Cr7Se8 (space group C2/m), neutral N interstitial, 30-atom cell by r²SCAN -> electronic DOS in a window of about ±0.4 eV centered on the Fermi energy 0.429 states/eV per atom, spin polarisation of the electronic states near the Fermi level 8.55 %, M$_{tot}$ per cell 7.906 μ_B, maximum local spin moment 3.552 μ_B
Sc8C3N (space group R-3m), neutral Sc vacancy (next to 3 C), 24-atom cell by r2SCAN+rVV10 -> electronic DOS in a window of about ±0.4 eV centered on the Fermi energy 0.634 states/eV per atom
LaSc$_{3}$Al$_{8}$ (space group No. 8), neutral Al monovacancy (site 4 of 4), supercell size: 36 atoms by r2SCAN+SOC -> electronic DOS in a window of about ±0.4 eV centered on the Fermi energy 0.588 states/eV per atom
La$_{6}$As$_{2}$P$_{3}$Se (space group No. 2), As-site Si, 1 of 6 replaced by HSE -> electronic DOS in a window of about ±0.4 eV centered on the Fermi energy 0.153 states/eV per atom
Au$_{3}$SnSb$_{2}$ (space group No. 139), neutral antisite Sb on the Au sublattice (next to 5 Sb and 1 Sn), supercell size: 30 atoms by r²SCAN -> electronic DOS in a window of about ±0.4 eV centered on the Fermi energy 0.411 states/eV per atom
Ca$_{3}$ZnAl$_{3}$Sn$_{2}$ (space group No. 157), neutral Zn self-interstitial, supercell size: 27 atoms by HISS -> electronic DOS in a window of about ±0.4 eV centered on the Fermi energy 0.277 states/eV per atom
HfTiAg$_{10}$ (space group No. 139) by GGA-PBEsol -> electronic DOS in a window of about ±0.4 eV centered on the Fermi energy 0.557 states/eV per atom, VRH shear modulus G 35.05 GPa, E$_{Hill}$ 95.85 GPa, maximum phonon frequency at Γ (simulation cell) 240.1 cm-1, enthalpy of mixing ΔH$_{mix}$ from the P4/mmm end members HfAg$_{5}$ and TiAg$_{5}$ -2.763 meV atom⁻¹, Poisson's ratio (Hill) 0.367
Co4LiZnGe2 (space group P4/mmm) by AM05 -> electronic DOS in a window of about ±0.4 eV centered on the Fermi energy 0.552 states/eV per atom
WAs$_{2}$ (space group No. 12) by AM05 -> electronic DOS in a window of about ±0.4 eV centered on the Fermi energy 0.407 states/eV per atom
Hf$_{3}$TiN (space group No. 38) by r2SCAN+rVV10+SOC -> electronic DOS in a window of about ±0.4 eV centered on the Fermi energy 0.630 states/eV per atom
PtAu$_{2}$Zn (space group No. 99), Zn-site Mg, 1 of 8 replaced by r2SCAN+SOC -> electronic DOS in a window of about ±0.4 eV centered on the Fermi energy 0.305 states/eV per atom
Fr$_{2}$CuF$_{6}$ (space group No. 225) by r²SCAN -> electronic DOS in a window of about ±0.4 eV centered on the Fermi energy 0.312 states/eV per atom, spin polarisation of the electronic states near the Fermi level 99.74 %, maximum local spin moment 0.623 μ_B
BaCa$_{2}$LaNi (space group No. 123), neutral antisite Ca on the La sublattice, supercell size: 30 atoms by r2SCAN+SOC -> electronic DOS in a window of about ±0.4 eV centered on the Fermi energy 0.896 states/eV per atom
A15 Nb$_{3}$Au, Au-site Zr, x_Zr = 6.25% by MGGAC -> electronic DOS in a window of about ±0.4 eV centered on the Fermi energy 1.099 states/eV per atom
Ta$_{4}$V$_{2}$Si$_{5}$ (space group No. 15), Si-site Sb (next to 3 Si, 5 Ta and 2 V), 1 of 20 replaced by GGA-PBEsol -> electronic DOS in a window of about ±0.4 eV centered on the Fermi energy 0.566 states/eV per atom
La$_{8}$IrPt$_{5}$ (space group No. 82) by r²SCAN -> electronic DOS in a window of about ±0.4 eV centered on the Fermi energy 0.858 states/eV per atom